Computed values

the gas-phase reaction WO2(NEtMe)2 → WO2(NEtMe) + NEtMe by PBE0-D3(BJ) → W-N distance to the leaving ligand in the reactant 1.936 Å, total Wiberg-Mayer bond order to the leaving ligand 0.94, relaxed force constant of the bond that breaks 413 N/m, Bader charge on the leaving ligand in the reactant -0.42 e, electronic dissociation energy to unrelaxed fragments 398 kJ/mol
gas-phase reaction WO(NEt2)4 → WO(NEt2)3 + NEt2 by PBE0-D3(BJ) → W-N distance to the leaving ligand in the reactant 1.997 Å, total Wiberg-Mayer bond order to the leaving ligand 0.88, relaxed force constant of the bond that breaks 304 N/m, Bader charge on the leaving ligand in the reactant -0.45 e, electronic dissociation energy to unrelaxed fragments 364 kJ/mol
gas-phase reaction WCl5(NH3) → WCl5 + NH3 by PBE0-D3(BJ) → W-N distance to the leaving ligand in the reactant 2.258 Å, total Wiberg-Mayer bond order to the leaving ligand 0.40, relaxed force constant of the bond that breaks 135 N/m, Bader charge on the leaving ligand in the reactant 0.15 e, electronic dissociation energy to unrelaxed fragments 170 kJ/mol